Simulation summary

## Ag3AsSe3 [R3c]
DFT-HSE06 results
calculated band gap: 1.38 eV

## LiZn4P3 [I-4m2]
DFT-HSE06 results
calculated band gap: 0.98 eV